Calculated properties

Within GGA-PBEsol, orthorhombic Ag2CoSc3 (space group Cmmm, no. 65) is found to have a Debye temperature (elastic) of 286.9 K.

Within PET-OMat-S (machine-learned potential), cubic Cu16Ga4GdSc3 (space group P-43m, no. 215) is found to have a Debye temperature (elastic) of 330.0 K.

tetragonal AgAuSb2Sn2 (space group P-4m2, no. 115) was studied in GGA-PBEsol, where its Debye temperature (elastic) equals 103.4 K.

orthorhombic Ni2Si4TaTi (space group Pmm2, no. 25) was studied in MACE-MPA-0 (machine-learned potential), where its Debye temperature (elastic) equals 431.2 K.

Within GGA-PBEsol, tetragonal Ag2BGaS4 (space group I-4, no. 82) is found to have a Debye temperature (elastic) of 279.8 K.

Within GGA-PBEsol, orthorhombic GaLa2NiSi2 (space group Imm2, no. 44) is found to have a Debye temperature (elastic) of 327.8 K.

Within PET-OMat-S (machine-learned potential), Ag3PTe2S2 (space group Pc) is found to have a Debye temperature (elastic) of 161.9 K.

tetragonal BiZr (space group P4/nmm, no. 129) was studied in SG4, where its Debye temperature (elastic) equals 244.8 K.

monoclinic BaCrCuS3 (space group P21/m, no. 11) was studied in SevenNet-0 (machine-learned potential), where its Debye temperature (elastic) equals 267.0 K.

tetragonal BrCl4Cs2OW (space group I4mm, no. 107) was studied in PET-MAD-S 1.6 (machine-learned potential), where its Debye temperature (elastic) equals 137.5 K.

Within GGA-PBEsol, rhombohedral Cl6Rb3Ti (space group R-3, no. 148) is found to have a Debye temperature (elastic) of 129.1 K.

Within r²SCAN, Sr2ZnGa2 (space group C2/m) is found to have a Debye temperature (elastic) of 242.9 K.

Ca3Mg2Al7 (space group C2/m) was studied in GGA-PBEsol, where its Debye temperature (elastic) equals 471.2 K.

Within r²SCAN, orthorhombic LaMg2Pd (space group Cmcm, no. 63) is found to have a Debye temperature (elastic) of 255.4 K.

Within GGA-PBEsol, monoclinic BaNb2O6 (space group C2/m, no. 12) is found to have a Debye temperature (elastic) of 379.8 K.

tetragonal C2CoNb (space group P4/mmm, no. 123) was studied in PET-OMat-S (machine-learned potential), where its Debye temperature (elastic) equals 672.0 K.

Cs2ZnSnTe4 (space group I-42m) was studied in GGA-PBEsol, where its Debye temperature (elastic) equals 128.0 K.

Within GGA-PBEsol, tetragonal CuPt2W (space group P4/mmm, no. 123) is found to have a Debye temperature (elastic) of 349.5 K.

Within MACE-MPA-0 (machine-learned potential), Fe3Co2Ni5 (space group P2/m) is found to have a Debye temperature (elastic) of 505.2 K.

Within PET-OMat-S (machine-learned potential), monoclinic CoMn2S4 (space group C2/m, no. 12) (remark: not the ground state) is found to have a Debye temperature (elastic) of 476.2 K.

monoclinic Mg5Pt2 (space group C2/c, no. 15) was studied in GGA-PBEsol, where its Debye temperature (elastic) equals 235.4 K.

Within SevenNet-0 (machine-learned potential), NaAlSnPbO6 (space group R3) is found to have a Debye temperature (elastic) of 424.7 K.

Within MACE-MPA-0+D3(BJ) (machine-learned potential), rhombohedral BiCs6SbTe6 (space group R3m, no. 160) is found to have a Debye temperature (elastic) of 106.4 K.

Within GGA-PBEsol, tetragonal AlPt2Ti (space group P4/mmm, no. 123) is found to have a Debye temperature (elastic) of 328.5 K.

tetragonal In2N5Sc2Y (space group I4/mmm, no. 139) was studied in GGA-PBEsol, where its Debye temperature (elastic) equals 615.8 K.

Within r²SCAN, monoclinic Ag2Al2STe3 (space group C2, no. 5) is found to have a Debye temperature (elastic) of 207.9 K.

tetragonal Pd2Si2Zr (space group I4/mmm, no. 139) was studied in HSE, where its Debye temperature (elastic) equals 383.3 K.

CaZrNbVO8 (space group I-4m2) was studied in SevenNet-l3i5 (machine-learned potential), where its Debye temperature (elastic) equals 422.1 K.

Within GGA-PBEsol, orthorhombic ScZn2Zr (space group Cmcm, no. 63) is found to have a Debye temperature (elastic) of 338.3 K.

monoclinic N3Ti2Zr (space group C2/m, no. 12) was studied in MACE-MPA-0 (machine-learned potential), where its Debye temperature (elastic) equals 688.0 K.

rhombohedral CdSeTe4Zn4 (space group R3m, no. 160) was studied in GGA-PBEsol, where its Debye temperature (elastic) equals 212.6 K.

Within PET-OMat-S (machine-learned potential), triclinic As3In5SnTe (space group P1, no. 1) is found to have a Debye temperature (elastic) of 199.8 K.